When gold silver antimonide (Au4AgSb) (space group Cmmm) is calculated with HISS (remark: doubtful: the k-mesh, or the interpolation on it, may be too coarse), the density of electronic states g(E) within roughly 0.2 eV on either side of the Fermi level is 0.266 states/eV per atom.
We ran HISS on yttrium indium platinum oxide (YInPt2O7) (space group Imma) and found that its theoretical E_g^dir is 4.662 eV.
We ran optB88-vdW on CsCl-type ruthenium monoaluminide and found that its bulk elastic modulus is 196 GPa. In experiments on it, the bulk modulus is 208 GPa.
When B3GaN3P (space group Amm2) is calculated with vdW-DF3-opt2, the average volume per atom is 12.9 Å³/atom.
When GdTaO4 (space group P2/c) is calculated with PBEsol+U, the largest on-site spin moment is 6.848 Bohr magnetons.
We ran optB88-vdW on Pb2VO4 (space group I4/mmm) and found that its density of electronic states g(E) within roughly 0.2 eV on either side of the Fermi level is 0.326 states/eV per atom, its spin polarization around the Fermi energy is 89.04 % and its largest on-site spin moment is 0.906 Bohr magnetons.
When the Mn-Fe-Ga-Sn compound Mn4Fe2GaSn (space group Pmmm) is calculated with DFT (LDA) (remark: doubtful: it includes the strain energy of another functional's geometry), the enthalpy of formation is 0.13 eV atom⁻¹.
When tin silicide (Sn3Si2) (space group R-3m) (biaxial ε_∥ = +1%, (0001) plane) is calculated with GFN1-xTB (tight binding), the strain-induced change in total energy is 1.715 meV per atom and the average in-plane stress (tensile positive) is 1.018 GPa.